W2Si3O12 (space group C2/c) | DFT-r2SCAN | density: 5.09 g/cm3 | energy above the convex hull of competing phases: 43 meV per atom | cohesive energy (E_coh): 6.41 eV per atom
monoclinic Si3B11 (space group Cm) | DFT-r2SCAN | density: 2.45 g/cm3 | cohesive energy (E_coh): 5.87 eV per atom | DOS at EF: 0.21 per eV per atom
Sr4LaPt2 (space group P-1), no spin | DFT-r2SCAN | density: 5.78 g/cm3 | cohesive energy (E_coh): 3.89 eV per atom | DOS at EF: 0.818 per eV per atom
tetragonal nickel aluminum silicide (Ni2AlSi3) (space group I-42d) | DFT-r2SCAN | density: 4.78 g/cm3 | energy above the convex hull of competing phases: -23 meV per atom | cohesive energy (E_coh): 4.96 eV per atom | DOS at EF: 0.17 per eV per atom